Formula  Space group  Case  Theory  Remark  Result
TiTe  P4/nmm  sheet, 3 layers  MS-B86bl  -  density of states within about 0.2 eV of the Fermi energy 0.720 states/eV per atom
MoSSe  P3m1  substitutional Re on the Mo site (next to 3 S and 3 Se), 1 in 12  DFT-LDA  doubtful  net spin magnetic moment per cell 0.000 Bohr magnetons; largest local magnetic moment (spin contribution) 0.000 Bohr magnetons